- bare Al(111) surface, band of the symmetric N-C stretch of CH3 bonded to N (one mode per cell) at the reacting site before the step SiMe3* → SiMe2* + Me* (earlier: SiMe3(NMe2) dissociates at its bond to NMe2), 1.1 nm² cell: r2SCAN+rVV10 mean length of the stretching bonds 1.474 Å, Cartesian force constant between the bond's two atoms (along the bond) 17.3 eV/Å²